{"compound": "intermetallic CaAu₂Zn₃", "space_group": "P6/mmm", "system": "197Au Mössbauer effect", "method": "r2SCAN meta-GGA", "QS(Au) [mm/s]": -1.09, "V_zz(Au) [×10²¹ V/m²]": -10.3, "Au quadrupolar asymmetry parameter η_Q": 0.00}
{"compound": "Rb₄AuOBr", "space_group": "I4mm", "system": "197Au Mössbauer effect", "method": "r2SCAN+rVV10", "QS(Au) [mm/s]": -0.11, "V_zz(Au) [×10²¹ V/m²]": -1.04, "Au quadrupolar asymmetry parameter η_Q": 0.00}
{"compound": "RhAu2Zn8", "space_group": "C2/m", "system": "197Au Mössbauer spectrum", "method": "r2SCAN meta-GGA", "QS(Au) [mm/s]": 0.97, "V_zz(Au) [×10²¹ V/m²]": 9.16, "Au quadrupolar asymmetry parameter η_Q": 0.12}
{"compound": "CuAuAl2S4", "space_group": "I-42m", "system": "197Au Mössbauer spectrum", "method": "r2SCAN meta-GGA", "QS(Au) [mm/s]": -0.71, "V_zz(Au) [×10²¹ V/m²]": -6.65, "Au quadrupolar asymmetry parameter η_Q": 0.00}